Simulation summary

Within r2SCANh, CdHg<sub>2</sub>Te<sub>2</sub>Se (space group Cmc2<sub>1</sub>) is found to have a computed smallest valence-to-conduction band separation at the same k-point of 0.50 eV, a density of 7.12 g/cc and an energy above the lowest-energy combination of other phases of 36 meV/atom.